{"compound": "ScNbCo4", "space_group": "F-43m", "system": "+1% isotropic strain within the (110) plane", "method": "PET-OMat-S (machine-learned potential)", "lowest optical phonon at the zone centre (negative if imaginary) [cm⁻¹]": 102.7}
{"compound": "Al2Se5", "space_group": "I4/m", "method": "DFT-r2SCAN", "lowest optical phonon at the zone centre (negative if imaginary) [cm⁻¹]": 93.60, "mean electronic relative permittivity": 8.183, "long-wavelength refractive index (mean over directions)": 2.861, "birefringence (extraordinary less ordinary index)": -0.723}
{"compound": "CsAuHgTe2", "space_group": "Cmme", "method": "DFT-HSE06", "lowest optical phonon at the zone centre (negative if imaginary) [cm⁻¹]": 23.90}
{"compound": "TiCr2", "space_group": "Fd-3m", "system": "+3% biaxial strain in the (001) plane", "method": "DFT-PBEsol", "lowest optical phonon at the zone centre (negative if imaginary) [cm⁻¹]": 215.8}